{"compound": "monoclinic thallium silver tungsten oxide (TlAgW2O8)", "space_group": "P2/c, No. 13", "method": "HSE06", "net moment [μB/atom]": 0.00}
{"compound": "triclinic cesium rubidium lead sulfide (CsRbPbS3)", "space_group": "P-1, No. 2", "method": "r2SCAN", "net moment [μB/atom]": 0.00}
{"compound": "In31TcO32", "space_group": "P4mm", "method": "r2SCAN", "net moment [μB/atom]": 0.00}
{"compound": "SnSi20As24", "space_group": "C2/m", "method": "r2SCAN+rVV10", "net moment [μB/atom]": 0.00}
{"compound": "orthorhombic In2O2(CO3)", "space_group": "Pbam, No. 55", "method": "r2SCAN", "net moment [μB/atom]": 0.00}
{"compound": "YInS2", "space_group": "R-3m", "method": "r2SCAN", "net moment [μB/atom]": 0.00}
{"compound": "CaZn2As2", "space_group": "P-3m1", "method": "r2SCAN+rVV10", "net moment [μB/atom]": 0.00}
{"compound": "orthorhombic lanthanum vanadium oxide (La3VO6)", "space_group": "Cmc21, No. 36", "method": "HSE06", "remark": "the magnetic order is undecided", "net moment [μB/atom]": 0.20}
{"compound": "cubic Co-Zn compound Co5Zn8", "space_group": "I-43m, No. 217", "method": "r2SCAN", "net moment [μB/atom]": 0.00}
{"compound": "monoclinic Bi2O(SeO3)(SeO4)", "space_group": "C2/c, No. 15", "method": "HSE06+D3", "net moment [μB/atom]": 0.00}
{"compound": "monoclinic potassium copper molybdenum sulfide (K3Cu3Mo2S7)", "space_group": "P21, No. 4", "method": "r2SCAN", "net moment [μB/atom]": 0.00}
{"compound": "rhombohedral Sr12Ca4BiAs3Te10", "space_group": "R-3m, No. 166", "method": "r2SCAN+rVV10", "net moment [μB/atom]": 0.00}
{"compound": "K8FeW3O16", "space_group": "P2/m", "method": "r2SCAN+U", "net moment [μB/atom]": 0.00}
{"compound": "trigonal LiCaTeI", "space_group": "P-3m1, No. 164", "method": "r2SCAN+rVV10", "net moment [μB/atom]": 0.00}
{"compound": "cubic calcium mercury oxide (Ca15HgO16)", "space_group": "Im-3m, No. 229", "method": "r2SCAN", "net moment [μB/atom]": 0.00}
{"compound": "tetragonal potassium thallium telluride (KTlTe2)", "space_group": "I4/mcm, No. 140", "method": "r2SCAN+rVV10", "net moment [μB/atom]": 0.00}